Q: What does r2SCAN+D3(BJ) give for I_Cl in ordered ZrBr1.5Cl1.5 in P-62m, hexagonal (1 in 9) (remark: doubtful: the cells may differ in a second way, such as a distortion that only some of them made, so their differences needn't come from the stated change)?
A: The lattice parameter along the a axis is 6.653 Å, the cell parameter along the c axis is 6.188 Å, the mean distance between the dopant and its 2 nearest neighbours is 2.856 Å and the volume change per atom is 2.533 %.

Q: What does SOGGA give for CSi8Sn in P1, triclinic?
A: The calculated HOMO-LUMO energy gap ΔEHL is 0.000 eV.

Q: What does DFT (LDA) give for S_Te (site 1 of 4) in Cd7Se3Te4 in R3m, rhombohedral (1 in 12) (remark: doubtful: it includes the strain energy of another functional's geometry)?
A: The substitution energy E_sub is -1.07 eV.

Task: estimate the SOGGA result for Pt3RhSb8 (0001) in R-3, rhombohedral (7.4 Å film).
Answer: calculated bandgap 0.00 eV

Task: estimate the DFT-HSE06 result for Al2O7Rb2Sb2 (10-11) in P-3m1, trigonal (12.7 Å film).
Answer: conduction band minimum below the vacuum level 2.27 eV

Q: What does rMGGAC give for the (110) surface of PdAl2 in Fm-3m (6.2 Å film) (remark: doubtful)?
A: The mean density of states in a window of roughly ±0.2 eV centred on EF is 0.572 states/eV per atom.

Q: What does DFT-PBEsol give for AuBa8In2 in C2/m, monoclinic?
A: The calculated bandgap is 0.00 eV.

Q: What does HSEsol give for InAlGaAs2Sb in P1?
A: The calculated bandgap is 1.19 eV.